clean cobalt (0001) surface, ordered monolayer of the amine C4H11N (R-NH2 → RNH2*, R = butyl), 3.81 molecules per nm², 1 per cell | BEEF-vdW on rev-vdW-DF2 geometries (remark: this kind of calculation missed its lab check; such changes were mostly too negative) | coating-induced work function change -2.49 eV
pristine Ru(0001), (1-ethyl-1,4-cyclohexadiene)(ethylbenzene)ruthenium adsorbed on a full inhibitor layer of acetylacetone (enol) (bound by Hacac → C5H7O2* + ½ H2; 2.5 per nm²), 1.57 nm² cell | transition-state theory on optB88-vdW//r2SCAN+rVV10 (remark: not checked against measurements; with estimated vibrations) | Arrhenius activation energy of molecular desorption at 250 °C 1.13 eV | decadic logarithm of the molecular desorption rate constant in s⁻¹ at 150 °C 5.6 | decadic logarithm of the molecular desorption rate constant in s⁻¹ at 250 °C 8.2 | decadic logarithm of the molecular desorption rate constant in s⁻¹ at 350 °C 9.9
the gas-phase dissociation W(N2) → W + N2 | CCSD(T)//ωB97X-D3(BJ) (remark: not checked against measurements; includes a large, rough spin-orbit shift; a ground state's spin is unsure) | bond dissociation energy at 0 K 0.55 eV
gas-phase dissociative ionization e⁻ + WOF4(OMe2) → WOF3(OMe2)⁺ + F + 2 e⁻ | r2SCAN-D4//ωB97X-D3(BJ) (remark: not checked against measurements) | thermodynamic threshold energy at 0 K 12.51 eV
amorphous Al2O3 surface with an OH density of 7.2 nm⁻², reaction O-H* + MoO2Br2 → O-MoO2Br* + HBr, 1.11 nm² cell, gas at 10 Pa | transition-state theory on optB88-vdW//r2SCAN+rVV10 (remark: r2SCAN+rVV10 missed its lab check on sticking probabilities; includes a surface proton's move; one patch of a glass that a learned potential made; other bonds change too; the slab has a lower form) | base-10 logarithm of the per-site net rate in s⁻¹ at 150 °C, assuming no competing reactions 4.2 | base-10 logarithm of the per-site net rate in s⁻¹ at 250 °C, assuming no competing reactions 4.1 | base-10 logarithm of the per-site net rate in s⁻¹ at 350 °C, assuming no competing reactions 4.1 | base-10 logarithm of the per-site net rate in s⁻¹ at 450 °C, assuming no competing reactions 4.1
elementary step CH2C(O)CHC(CH2)O* → CH2C(O)CHC(CH)O* + H* on I-covered Rh(111) with 3.0 preadsorbed I atoms per nm², 1.01 nm² cell | harmonic transition-state theory on rev-vdW-DF2 (remark: this method missed its lab check on clean surfaces' barriers) | log10 of the forward rate coefficient in s⁻¹ at 200 °C 3.8 | log10 of the forward rate coefficient in s⁻¹ at 300 °C 5.6 | log10 of the forward rate coefficient in s⁻¹ at 400 °C 6.8 | base-10 logarithm of the per-site reverse rate constant in s⁻¹ at 300 °C and unit coverages 7.2
aqueous-phase Si–H bond breaking induced by F⁻ in the SiH(SiH3)2–H cluster representing Si, 1 further explicit water, etchant at 1 mol/L, associative path | ωB97M-V/C-PCM//B3LYP-D4 (remark: this method missed its lab check; with so few waters the separated reactants lie too high, so the etchant seems too reactive) | ΔG_RC relative to isolated reactants (T = 25 °C) 18.9 kJ mol⁻¹ | G_rel of the 1st TS (forming Si–F bond, 25 °C, zero at separated reactants) 25.2 kJ mol⁻¹ | ΔG of the adduct intermediate with respect to the separate reactants at 25 °C 8.7 kJ mol⁻¹ | ΔG(separated reactants → TS2) for Si–H bond cleavage with transfer of H at 25 °C 88.8 kJ mol⁻¹ | ΔG of the product complex vs. separated reactants (25 °C) -41.2 kJ mol⁻¹
alpha-quartz SiO2 in P3221, N on O's site next to interstitial F, charge -1, spin 1/2, about C1 symmetry, nucleus: Si with 3 O at 1.66 to 1.72 Å, 1 F at 1.72 Å and 1 N at 1.73 Å, 1.73 Å from the atom with the most spin | DD-PBE0 on HSE06 geometries (remark: the isotropic part lacks core polarization) | isotropic part of the ²⁹Si hyperfine tensor 35.8 MHz | anisotropic ²⁹Si hyperfine constant b (A∥ = a + 2b) -0.90 MHz
zirconium(IV) silicate in I41/amd, tetragonal, pair made of a H interstitial and a H interstitial (H(i)–H(i)), in its lowest form at each charge | HSE06 (remark: the pair may not be bound; not checked against measurements) | hydrostatic strain-induced shift in formation energy for charge state q = -2 at ΔV/V = -1.5%, with E_F at the valence band maximum 139 meV | hydrostatic strain-induced shift in formation energy for charge state q = -2 at ΔV/V = +1.5%, with E_F at the valence band maximum -157 meV | ΔE_form (-2% biaxial strain, (001) plane, q = -2, E_F at VBM) 141 meV | ΔE_form (+2% biaxial strain, (001) plane, q = -2, E_F at VBM) -254 meV | strain-induced shift in formation energy for the lowest-energy defect orientation, uniaxial stress along [100], -1% strain, q = -2, E_F = E_VBM 12 meV | strain-induced shift in formation energy for the lowest-energy defect orientation, uniaxial stress along [100], +1% strain, q = -2, E_F = E_VBM -81 meV
a-Al2O3/a-InGaZn4O7 stack, O atom (bonded to 3 Al at 1.76 to 1.80 Å; 1.9 Å into the amorphous Al2O3 from the interface) in a stack | HSE06 ΔSCF (remark: atoms' shifts narrowly missed their lab check; one small model of the interface; includes this model's interface dipole) | O 1s binding energy shift relative to the average inside the amorphous InGaZn4O7 1.33 eV
pristine Mo(110), bis(ethylcyclopentadienyl)ruthenium adsorbed on a full inhibitor layer of butanethiol (bound by BuSH → C4H9S* + ½ H2; 5.9 per nm²), 1.54 nm² cell | r2SCAN+rVV10 | minimum molecule–inhibitor H–H distance 2.24 Å | Ru height of the precursor above the pristine layer's top heavy atom 3.5 Å | q_Bader of the adsorbed molecule 0.01 e
InGaZnO4 (amorphous), Zn atom (bonded to 5 O; 2.73 Å from the defect) at an O vacancy holding one H (charge +1; as H on metal; the missing O was bonded to 1 In and 2 Ga; nearest metals Ga at 1.9 Å, Ga at 2.1 Å, In at 2.3 Å, Zn at 2.8 Å and Zn at 3.1 Å) | r²SCAN (remark: such values missed their lab check; a learned potential made the glass; includes a lasting rearrangement of the glass) | ⁶⁷Zn quadrupole coupling C_Q (eQV_zz/h) 13.6 MHz | quadrupole asymmetry parameter η 0.72
hydroxylated hexagonal La2O3(0001), with 10.0 OH per nm², reaction O-H* + HfCl4 → O-HfCl3* + HCl, 1.20 nm² cell, gas at 10 Pa | transition-state theory on r2SCAN+rVV10 (remark: this method missed its lab check on sticking probabilities; a higher saddle may lie on the way; includes a rearrangement of the surface; other bonds change too; the saddle may be that of another motion; the slab has a lower form; the surface has many forms, and lower ones may exist; with estimated vibrations) | Arrhenius activation energy for reaction from the adsorbed state (250 °C) 1.37 eV | log10 of the prefactor of the reaction from the adsorbed state in s⁻¹ at 250 °C 12.9 | decadic logarithm of the rate coefficient in s⁻¹ for reaction out of the adsorbed state at 250 °C -0.4
gaseous C2F4, name: tetrafluoroethylene | ωB97X-D3(BJ) | zero-point energy 0.597 eV | minimum harmonic frequency ω_min 201 cm⁻¹ | highest harmonic frequency ω_max 1955 cm⁻¹
wurtzite AlN with Y on 16.7% of the cation sites, (0001) film at -1% biaxial strain, one quasi-random Al40Y8N48 cell, uniform polarization reversal through the layered hexagonal structure | PBEsol (remark: not checked against measurements) | ferroelectric switching barrier 422.8 meV per formula unit | energy of the switched state relative to the initial state, with the dopant sites unchanged 5.5 meV per formula unit
gaseous HfCp(NMe2)2, name: (cyclopentadienyl)bis(dimethylamido)hafnium | binary-encounter-Bethe (BEB) theory on Hartree-Fock orbitals with an ωB97M-V threshold (remark: not checked against measurements; Hartree-Fock's electronic state may differ from DFT's) | peak electron-impact total ionization cross section (TICS) 31.3 Å² | electron energy at the ionization cross section maximum 72 eV